First-principles data

At the rev-vdW-DF2 level, HCOO adsorbed on Rh(111) precovered with 6.0 Cl per nm² (1.01 nm² cell) shows a nearest-neighbour O_ads–Rh_surf distance of 2.08 angstrom, a largest O-C bond length inside the adsorbate of 1.27 angstrom and an intramolecular C–H bond length of the adsorbed species of 1.11 angstrom.